Calculated properties

When a surface Zn atom (bonded to 4 O; 3.5 Å below the adsorbate-free surface's top heavy atom; one of 2 alike) beside reacted AlEt3 (split into C4H10Al (on O) and C2H5 (on Ga)) on amorphous InGaZnO4 with 6.9 OH groups/nm² (adsorbed at a surface density of 0.86 × 10¹⁴ per cm²) is calculated with r²SCAN+rVV10 (remark: one small patch, and a learned potential made the glass; the surface is metastable, as it has a lower form; other products may be lower), the shortest Zn-O bond distance is 1.85 angstrom and the max. Zn-O bond distance is 2.10 angstrom.
When the aqueous cleavage of the Al-O bond of Al(OH)2(H2O)-OSi(OH)3 (a cluster model of a silicate of Al) by acetic acid (explicit solvation by 3 further H2O, 1 mol dm⁻³ etchant, mechanism in which the metal first coordinates the new ligand) is calculated with r²SCAN-D4/SMD//B3LYP-D4 (remark: this method missed its lab check; the metal has fewer neighbors than in many solids, so may react far more easily than its film; the metal may hold too few waters; ωB97M-V's barriers on metals are below measured ones; forms with a further bridge, which can be much lower, were left out), the Gibbs free energy barrier at 25 °C (largest rise from the reactants or any preceding minimum, including off-path minima) is 38.7 kJ mol⁻¹ and the log10 of the per-bond transition state theory rate in s⁻¹ at 25 °C in 1 M etchant is 6.0.
We ran r²SCAN ΔSCF on a Sn atom occupying a Si lattice site adjacent to a F atom occupying an O lattice site in α-quartz SiO2 [P3_221] (charge +1, atom: F with 1 Si at 1.61 Å, part of the defect) (remark: such values missed their lab check, which had only other elements) and found that its F 1s core-level shift with respect to F_O in the +1 charge state is -2.71 eV, its initial-state contribution to the F 1s core-level shift relative to substitutional F on the O site in charge state +1 is -2.84 eV and its final-state screening term in ΔE_B(F 1s) relative to F_O(q = +1) is 0.13 eV.
When the gas-phase reaction SiCl2I2 → SiCl2 + I2 is calculated with RPBE//PBE0-D3(BJ) (remark: the same calculation in ωB97M-V missed its lab check on main-group barriers), the ΔH‡(298 K), single step is 253.2 kJ mol⁻¹.
We ran r²SCAN + a Boltzmann size-effect model on L11 PtCu [R-3m] (monocrystalline with (11-20) top facet, current flow in the plane of that facet and normal to [1-10-1], zero surface specularity) (remark: not checked against measurements; its bulk resistivity comes from a calculation that missed its lab check) and found that its resistivity at 295 K for a film thickness of 5 nm is 8.94 μΩ-cm, its resistivity at 295 K for a film thickness of 10 nm is 6.27 μΩ-cm and its resistivity at 295 K for a film thickness of 20 nm is 4.73 μΩ-cm.
We ran PBEsol on r²SCAN+rVV10 geometries on a free-standing (110) film of 16 cation layers cut from rock salt (Fm-3m) GaN (bare) (remark: not checked against measurements) and found that its specific surface energy (mean of both faces) is 0.6 J m⁻², its E_rel (ref. bulk WZ, P63mc) is 937.0 meV per cation, its energy of the crystal that it was cut from relative to the bulk wurtzite (P63mc) phase is 873.2 meV per cation and its absolute difference in E_vac between the top and bottom surfaces is 0.00 eV.
We ran r²SCAN+rVV10//rev-vdW-DF2 on the reaction (Cp)* + O* → cyclo[CCHCHCHCH]* + OH* on Rh(111) (remark: not checked against measurements; the slab's lower magnetic state isn't used) and found that its ΔE of reaction with adsorbates at infinite separation is 0.95 eV.
When Ge-O bond breaking by H2O2(aq), without O-O scission, in GeO2 modeled as a Ge(OH)3-OGe(OH)3 cluster (3 extra explicit H2O, [etchant] = 1 M, associative pathway) is calculated with LC-ωPBE-D3(BJ)/SMD//B3LYP-D4 (remark: this method missed its lab check), the largest free energy barrier at 25 °C measured from the reactants or any preceding minimum is 53.9 kJ mol⁻¹ and the log10 of the per-bond transition state theory rate in s⁻¹ at 25 °C in 1 M etchant is 3.4.
When H in an interstitial position adjacent to a vacancy on the Si sublattice in 3C-SiC (3C polytype, charge 0, spin 3/2, about C3v symmetry, nucleus: C with 4 Si at 1.88 to 1.90 Å, 2.91 Å from the atom with the most spin, mean of 3 alike) is calculated with HSE06 (remark: a state with opposed spins is lower; not HSE06's ground state), the ¹³C isotropic hyperfine parameter a_iso is 6.12 MHz, the dipolar ¹³C hyperfine coupling constant T (A∥ = a_iso + 2T) is 1.64 MHz, the spin density integrated over the atom's Voronoi cell is 0.043 electrons, the spin-up minus spin-down s occupation in the atom's PAW sphere is 0.003 electrons and the p-projected spin magnetization within the atom's PAW sphere is 0.024 electrons.
When antipolar Pbca Hf0.5Zr0.5O2 co-doped with 12.5% V on the cation sublattice and 6.25% N on the anion sublattice (zero pressure, one Hf14Zr14V4O60N4 SQS) is calculated with LDA (remark: not checked against measurements), the ΔE vs. Pca2_1 is 4.1 meV per formula unit.
We ran B3LYP-D4/C-PCM on the second transition state in the aqueous cleavage of the B-N bond of B(NH2)(OH)-NHB(NH2)2 (a cluster model of boron nitride) by HF with H3O⁺ (3 further explicit waters, etchant at 1 mol/L, its parts already together, associative path; at this point: 3 H transfers) and found that its B–N(leaving group) distance is 1.516 angstrom and its unsigned wavenumber of the imaginary mode is 747 cm-1.
When individual Rh atom on a free-standing 1H-WS2 membrane with a single-atom W vacancy (relaxed adsorption geometry) is calculated with r²SCAN+rVV10 (remark: this method missed its lab check), the vertical distance from the sheet midplane is 2.31 angstrom.
When the gas-phase reaction Ag(hfac)(C2H4) → Ag(hfac) + C2H4 (hfac: hexafluoroacetylacetonato) is calculated with CCSD(T)//PBE0-D3(BJ) (remark: not checked against measurements), the bond dissociation enthalpy (BDE) at 298 K is 115.4 kJ mol⁻¹.
When the reaction phenol → C6H5O* + H* (by C-H scission) on clean copper (111) surface (0.88 nm² surface unit cell) is calculated with r²SCAN+rVV10 (remark: this method missed its lab check on barriers), the reaction barrier from the adsorbed state is 1.50 eV and the ΔE_TS (vs. separated reactants) is 0.54 eV.
We ran TASK on an O vacancy near the interface of amorphous ZrO2 on amorphous Al2O3 (4.2 Å into the amorphous Al2O3 from interface 2, at a site bonded to 3 Al) (remark: one site in one model; includes a wider rearrangement of the stack; a lower structure may be missing; the same calculation in HSE06 missed its lab check) and found that its U_eff (q = +1) is -1.71 eV.
We ran r²SCAN+rVV10 on the V(111)/Pca2_1-Hf0.5Zr0.5O2(111)/V(111) junction in short circuit (thickness 6 cation planes, chemically ordered alloy, bcc-V strained in plane to the ferroelectric, atomically sharp interfaces, monodomain, polarization with respect to the cubic fluorite phase) (remark: not checked against measurements) and found that its minimum principal strain of the electrode matched to the film (tensile positive) is -2.2 % and its maximum in-plane principal strain applied to the electrode to match the film (positive for tension) is 0.4 %.
We ran ωB97M-V without VV10//ωB97X-D3(BJ) on gaseous VO(NH2)3 (name: triamidooxovanadium) and found that its permanent dipole moment (PDM) is 2.53 D.
When the Cl–Zr pair (neutral atoms, isolated) (lowest potential curve found, separated-atom asymptote set to zero) is calculated with scalar-relativistic MP2 (remark: not checked against measurements), the interatomic potential energy U(r) at r = 1.4 Å is 20.69 eV, the interatomic potential energy U(r) at r = 1.5 Å is 11.82 eV and the interatomic potential energy U(r) at r = 1.6 Å is 5.862 eV.
When the gas-phase ion-pair formation e⁻ + MoCl3(NCMe)2 → MoCl3(NCMe)⁻ + MeCN⁺ + e⁻ (NCMe: acetonitrile) is calculated with PBE0-D3(BJ)//ωB97X-D3(BJ) (remark: not checked against measurements), the thermodynamic threshold energy at 0 K is 10.66 eV.
When gaseous Sb(vinyl)Cl2 (name: dichloro(vinyl)antimony) is calculated with ωB97M-V//ωB97X-D3(BJ) (remark: not checked against measurements), the vertical IE is 9.73 eV, the adiabatic ionisation energy is 9.28 eV, the vertical electron affinity (VEA) is 0.15 eV, the adiabatic electron affinity is 1.75 eV and the first VDE of the corresponding monoanion is 3.34 eV.
When the etch reaction AlF3(s) + Hacnac(g) → AlF2(acnac)(g) + HF(g) (acnac = 4-iminopent-2-en-2-olate) of bulk solid phase of AlF3 [R-3c] is calculated with ωB97M-V//r²SCAN+rVV10 (remark: only r2SCAN+rVV10 has a lab check's verdict), the overall reaction energy per atom removed is 2.18 eV.
We ran rev-vdW-DF2 on AlHI2 surface species on a RuAl(100) slab with aluminum termination (remark: this method missed its lab check on binding energies) and found that its ΔG_ads (harmonic approximation, 200 °C, 10 Pa) is -1.39 eV, its ΔG_ads (harmonic approximation, 300 °C, 10 Pa) is -1.11 eV and its ΔG_ads (harmonic approximation, 400 °C, 10 Pa) is -0.83 eV.
When an O atom (bonded to 2 In and 1 Ga; 3.54 Å from the defect) at an O vacancy holding two H (charge +2; as one H on metal and a hydroxyl; the missing O was bonded to 2 In and 1 Ga; nearest metals Ga at 1.9 Å, In at 2.3 Å, In at 2.3 Å, Ga at 3.6 Å and In at 3.7 Å) in amorphous indium gallium oxide with an atomic In:Ga ratio of 1:1 is calculated with HSE06 on r²SCAN geometries (remark: such values missed their lab check; a learned potential made the glass), the C_Q (e²qQ/h) of ¹⁷O is 5.65 MHz.
When splitting of RuH(PF2)(PF3)* into co-products RuH(PF2)* and PF3* on the (0001) face of ruthenium is calculated with optB88-vdW//rev-vdW-DF2 (remark: the same calculation in rev-vdW-DF2 missed its lab check; an earlier saddle may be higher), the activation energy (E_a) relative to the adsorbed reactant state is 0.45 eV.